| Crystal | System | Method | Remark | Result |
|---|---|---|---|---|
| RhH(CO)$_3$(a) → Rh(CO)$_3$(a) + H(a) on the Rh(111) facet | - | RPBE//rev-vdW-DF2 | this method puts whole depositions too far uphill | ΔE$_{rxn}$ (species adsorbed separately) -0.14 eV |
| reaction H2* + F* → HF* + H* on Si-terminated hexagonal MoSi2(10-11) | - | RPBE//rev-vdW-DF2 | not checked against measurements | ΔE$_{rxn}$ (species adsorbed separately) 0.58 eV |
| bare W(110) slab | reaction SiMe2(NMe2)2 → C6H17N2Si* + H* (by C-H scission; SiMe2(NMe2)2 = bis(dimethylamino)dimethylsilane), 1.13 nm² supercell | rev-vdW-DF2//r2SCAN+rVV10 | not checked against measurements | energy change of reaction from isolated reactants to adsorbed products -2.03 eV |
| the reaction Al(iPr-amd)(CH3)* → Al(CH3)* + iPr-amd* on Cu(111) | iPr-amd: N,N'-diisopropylacetamidinate | optB88-vdW//rev-vdW-DF2 | this method puts whole depositions too far uphill | ΔE$_{rxn}$ (species adsorbed separately) 1.17 eV |